Q: What does HSE06 ΔSCF on r²SCAN geometries give for a metal with a share of the trapped electrons at an O vacancy holding one H (charge -1; with two electrons trapped on metals) in amorphous In-Ga-O with In:Ga = 2:1 (remark: not checked against measurements; a learned potential made the glass; without the cell's charged background, about 0.2 eV higher per unit of positive charge; most sites may ionize in a larger cell; some sites aren't minima in HSE06; some sites include a lasting rearrangement of the glass; most sites are probably less stable than at charge +1)?
A: The Ga 2p BE shift vs. the defect-free film's Ga mean (average of 16 Ga sites) is -0.61 eV, the minimum Ga 2p core-level binding-energy shift over 16 Ga sites (relative to the Ga mean in the defect-free film) is -0.98 eV, the highest gallium 2p binding-energy shift among the 16 sites occupied by gallium, with that element's mean in the defect-free film taken as zero is -0.31 eV, the mean Ga 2p core-level binding-energy shift over the 11 sites bonded to 3 O (relative to the Ga mean in the defect-free film) is -0.59 eV, the mean Ga 2p core-level binding-energy shift over the 4 sites bonded to 4 O (relative to the Ga mean in the defect-free film) is -0.66 eV and the In 3d BE shift vs. the defect-free film's In mean (average of 26 In sites) is -0.45 eV.

Task: estimate the RPBE result for tin at the coincidence-lattice interface between Ru(0001) and the Si-terminated (111) face of cubic 3C-SiC (area per solute 0.76 nm², supercell with 4:3 surface cells, rotation angle 30°, in-plane strains in SiC of 1.4% and 1.4%) (remark: not checked against measurements; an idealized interface, with no sites tried inside the SiC).
Answer: E_seg at the most favorable segregation site, relative to a substitutional site in bulk Ru (negative if bound) -0.79 eV

Task: estimate the r²SCAN+rVV10 result for the reaction Al-O + H2 → Al-H + H-O of one molecule with one Al-O bond in amorphous-phase Al2SiO5 (at one representative 1.87 Å Al–O bond, attacked Al coordinated by 5 O, leaving O by 4 Al at 84°, 123° and 138° to that bond) (remark: barely checked against measurements; a learned potential made the glass; probably about 0.2 eV too low, to judge by coupled cluster on molecules; the search is unsure in glasses with a metal).
Answer: transition state energy E_TS (referenced to the free gas and pristine glass) 2.78 eV and E_TS − E(lowest state of the molecule beside the bond) 2.55 eV

Q: What does r2SCAN give for Cl at a vacancy trap on the N sublattice of niobium mononitride (P-6m2) (remark: not checked against measurements; the small cell strains the interstitial, raising its energy)?
A: The log10 of the vacancy concentration per host atom required to trap 50% of the Cl at 100 °C is -111.5, the log10 of the vacancy concentration per host atom required to trap 50% of the Cl at 400 °C is -61.6 and the log10 of the vacancy concentration per host atom required to trap 50% of the Cl at 800 °C is -38.4.

Q: What does LAK on r²SCAN geometries give for an O atom (bonded to 2 In and 3 Zn; 2.96 Å from the defect) at an O vacancy (charge 0; the missing O was bonded to 4 Zn; nearest metals Zn at 1.7 Å, Zn at 1.7 Å, Zn at 1.8 Å, Zn at 2.4 Å and Zn at 3.2 Å) in amorphous In-Zn oxide (In:Zn = 1:5) (remark: such values missed their lab check; a learned potential made the glass)?
A: The ¹⁷O NMR quadrupolar coupling parameter C_Q is 1.60 MHz.

Q: What does LAK on r²SCAN geometries give for an In atom (bonded to 4 O; to 5 O without the defect; 3.26 Å from the defect) at interstitial H (charge -1; as a hydroxyl; nearest metals In at 2.7 Å, In at 2.7 Å, In at 2.9 Å, In at 3.3 Å and In at 3.3 Å) in amorphous In-Zn oxide (In:Zn = 5:1) (remark: such values missed their lab check, which had only other elements; a learned potential made the glass; metals trap two of the electrons, and in HSE06 such forms are almost never as stable as charge +1; includes a lasting rearrangement of the glass)?
A: The ¹¹⁵In nuclear quadrupole coupling constant (C_Q) is -242 MHz.

Task: estimate the CCSD(T) with measured sublimation enthalpies result for the reaction Ir(EtCp)(chd)(g) + 39/4 O2(g) → Ir(s) + C6H6(g) + 7 CO2(g) + 11/2 H2O(g) (chd: 1,3-cyclohexadiene).
Answer: ΔH_rxn(298 K) -43.10 eV

Task: estimate the HSE06 on r²SCAN geometries result for Si_P at the In core of the 30° Shockley partial dislocation in indium(III) phosphide (F-43m) (Burgers vector 1/6⟨112⟩, line along ⟨110⟩, glide plane (111), core structure: glide set, with its core atoms paired along the line, one defect per 16.7 Å of line) (remark: not checked against measurements; includes the potential of a charged line, which depends on the cell).
Answer: ε(+1/-1) − E_VBM,bulk at the core 1.08 eV

Task: estimate the r2SCAN result for an extra O atom in amorphous Pd80Si20 (in one cell, at the highest saddle of the easiest endless path, with nearby atoms Si 1.73, Si 1.96, Pd 2.24, Pd 2.26, Pd 2.32 Å away) (remark: a learned potential made the glass; no mode is imaginary here, as the unstable one also moves the host).
Answer: O vibrational frequency (frozen host, lowest of three modes) 203 cm^-1, frequency of the second-lowest of the three oxygen vibrational modes with the host held fixed 271 cm^-1 and O vib. freq. (highest of 3, fixed host) 469 cm^-1

Task: estimate the B3LYP-D4/C-PCM result for the aqueous cleavage of the Si-F bond of Si(OH)3-F by acid hydrolysis with H3O⁺ (6 further explicit waters, etchant at 1 mol/L, associative path) (remark: this method missed its lab check; probably too high, as the hydronium must stay beside the bond).
Answer: G(top) − G(bottom) at 25 °C for the two points that set the ωB97M-V barrier 68.6 kJ/mol

Task: estimate the LAK ΔSCF on r²SCAN geometries result for an O atom (neighbours Ga at 1.82 Å (which has 4 O), Ga at 1.96 Å (3 O), In at 2.10 Å (5 O); 2.35 Å from the defect) at an O vacancy (charge 0; the missing O was bonded to 1 In and 2 Ga; nearest metals Ga at 1.5 Å, In at 1.9 Å, Ga at 2.4 Å, In at 3.2 Å and Ga at 3.6 Å) in amorphous In-Ga-O with In:Ga = 1:2 (remark: not checked against measurements; a learned potential made the glass).
Answer: O 1s core-level binding energy shift relative to the O average in the defect-free film 0.42 eV

Task: estimate the transition-state theory on RPBE with r²SCAN+rVV10's prefactor result for an isolated Mn adatom at the A-type step (square microfacet) of Os(0001) (remark: the same calculation in r2SCAN+rVV10 missed its lab check on barriers).
Answer: Γ_hop per path for step descent at 25 °C 1.1e+08 s⁻¹, Γ_hop per path for step descent at 100 °C 8.5e+08 s⁻¹, Γ_hop per path for step descent at 250 °C 8.4e+09 s⁻¹ and Γ_hop per path for step descent at 400 °C 3e+10 s⁻¹

Task: estimate the TASK on r²SCAN geometries result for crystalline Si3Ge (P-4m2) with 3.8×10²⁰ cm⁻³ of In impurities at 3.12% Ge-site occupancy (ordered-alloy model without spin-orbit coupling, periodic arrangement of neutral dopant atoms, undoped bulk r2SCAN cell dimensions) (remark: not checked against measurements).
Answer: depth of the Fermi level below the VBM 0.199 eV and conduction band minimum relative to the Fermi level 0.848 eV

Task: estimate the r2SCAN result for a Ga atom (neighbours O at 1.85, 1.88 and 1.90 Å; H at 2.07 Å; nearest metal Ga at 2.92 Å; 1.83 Å from the defect) with the most spin in its sphere at an O vacancy holding one H (charge 0; as H on metal; the missing O was bonded to 2 Ga and 1 Zn; nearest metals Ga at 1.8 Å, Ga at 1.9 Å, Zn at 2.1 Å, Zn at 3.5 Å and In at 3.7 Å) in amorphous multicomponent oxide with In, Ga and Zn cations in a mole ratio of 1:4:1 (remark: not checked against measurements; a learned potential made the glass; it may ionize in a larger cell; this method's Ga and In couplings were 30 to 70% too small in two measured radicals; the isotropic part lacks core polarization; this form is never the stable one in HSE06).
Answer: A_iso(⁶⁹Ga) 2742 MHz, principal hyperfine parameter A_ii(⁶⁹Ga), smallest by absolute value 2678 MHz, intermediate-magnitude principal value of the ⁶⁹Ga hyperfine tensor 2681 MHz and ⁶⁹Ga HFC tensor principal value of greatest magnitude 2867 MHz

Q: What does DD-PBE0 give for the F_O defect in amorphous InGaZnO4 with a low mass density of 5.53 g cm⁻³ (averaged across sites) (remark: a learned potential made the glass; not checked against measurements; a lower hop is often missed; one hop doesn't show how mobile it is; the sites that gave a value needn't be typical)?
A: The lowest E_m for one F hop, q = +1 is 1.48 eV.

Q: What does r²SCAN+rVV10 on rev-vdW-DF2 geometries give for an ordered monolayer of the carboxylic acid C12H22O2 (R-COOH → RCOO* + H*, R = undec-10-enyl, H* on a surface anion) on bare (0001) surface of α-Al2O3 (molecules packed at 3.41 per nm², 2 to a cell) (remark: this kind of calculation missed its lab check; such changes were mostly too negative)?
A: The coating-induced work function change Δφ from the vacuum level shift under flat-band conditions is -0.60 eV.

Q: What does rev-vdW-DF2 give for the reaction Ni(acac)2* → Ni(acac)* + acac* on Al/Ni-terminated NiAl(110) precovered with 21.9 Ni per nm² (1.64 nm² cell, acac: acetylacetonate) (remark: this method missed its lab check on clean surfaces' barriers; the program warned about an electronic state; only an estimate, as no saddle converged)?
A: The intrinsic activation energy of the surface step, from the adsorbed reactant is 0.89 eV.

Q: What does r²SCAN-D4/SMD//B3LYP-D4 with 12 explicit outer waters give for the aqueous equilibrium [VO(C2HO4)(OH)(H2O)2]⁺ + C2H2O4 ⇌ [VO(C2HO4)(C2H2O4)(OH)(H2O)2]⁺ (ligand, in any protonation state: oxalate) (remark: not checked against measurements, and ωB97M-V/SMD's mean absolute error on binding constants is 2.5 log units; a species often fell apart among outer waters)?
A: The log10(K_eq) at T = 25 °C is -3.3.

Q: What does r²SCAN ΔSCF on r²SCAN+rVV10 geometries give for an O atom (in C5HF6O2; bonded to C, and to 2 Hf of the surface) of reacted hexafluoroacetylacetone (enol) (split into C5HF6O2 (on Hf and O) and H (on O)) on bare monoclinic HfO2(001) (coverage 0.95 per nm²) (remark: not checked against measurements; the surface is metastable, as it has a lower form; other products may be lower)?
A: The O 1s chemical shift relative to O bonded to C in gas-phase Hhfac is -1.63 eV, the initial-state part of the O 1s shift (relative to O bonded to C in gaseous Hhfac) is -0.24 eV and the final-state relaxation contribution to the O 1s core-level shift, referenced to O bonded to C in the free Hhfac molecule is -1.39 eV.

Q: What does ωB97M-V//ωB97X-D3(BJ) (ωB97X-V for some structures) give for the gas-phase ligand exchange Co(CH2CHCH2)(CO)3 + BCl3 → CoCl(CO)3 + BCl2CH2CHCH2 (remark: not checked against measurements; part of the path wasn't followed, so the barrier may be higher)?
A: The 298 K enthalpy of the transition structure for elementary step 2 of 2 on the singlet PES relative to infinitely separated reactants is -7.2 kJ/mol.

Task: estimate the ωB97M-V/SMD//B3LYP-D4 result for the first transition state in the aqueous cleavage of the Zn-O bond of Zn(OH)(H2O)2-OGa(OH)2(H2O) (a cluster model of an oxide of In, Ga, Zn or Sn, such as IGZO or ITO) by H3PO4 (3 further explicit waters, etchant at 1 mol/L, a path on which the metal first binds the new group; at this point: Zn-O forms).
Answer: Zn-O Wiberg bond order (bond to the leaving group) 0.14 and forming-bond Zn–O Wiberg index 0.04

Task: estimate the harmonic transition-state theory on RPBE//rev-vdW-DF2 result for SiH3Cl* dissociation to SiH3* + Cl* over Si-precovered, Si-terminated NbSi2(10-12) (13.7 adatoms/nm²) (in-plane cell area 1.53 nm²) (remark: the layer has a lower arrangement that the search missed).
Answer: log10 of the reactive sticking probability at 300 °C -10.5

Q: What does LAK on r²SCAN geometries give for a Ga atom (bonded to 5 O; 2.50 Å from the defect) at interstitial H (charge +1; as a hydroxyl; nearest metals In at 2.4 Å, Ga at 2.4 Å, Ga at 2.5 Å, In at 2.6 Å and In at 3.8 Å) in amorphous In-Ga oxide (In:Ga = 1:1) (remark: such values missed their lab check; a learned potential made the glass)?
A: The C_Q(⁷¹Ga) is 11.6 MHz.

Task: estimate the r²SCAN molecular dynamics result for the recoil ejection of HF from the surface of rearranged form of amorphous SiO2 with free OH, then modified (added HF: 5.5 per nm²) (kick along the outward normal to the group HF as a whole, which has no covalent bonds to the surface and whose F lies 2.78 Å below the highest atom, 1.45 nm² cell at 0 K, one trajectory after a recoil of 1.144 eV) (remark: may be off, as the trajectory didn't conserve energy well; a learned potential made the glass).
Answer: net potential-energy increase ΔE_p after 16.3 fs 0.07 eV, net potential-energy increase ΔE_p after 32.8 fs 0.16 eV, net potential-energy increase ΔE_p after 49.3 fs 0.22 eV, net potential-energy increase ΔE_p after 68.8 fs 0.28 eV, net potential-energy increase ΔE_p after 88.3 fs 0.35 eV and net potential-energy increase ΔE_p after 109.3 fs 0.41 eV